Computed values

Y3NiSn5 (space group P31m), Bi_Sn center (9-fold site), 1 in 15 | DFT-PBEsol | near-Fermi-level density of states (DOS, window half-width ≈ 0.4 eV): 0.600 states/eV per atom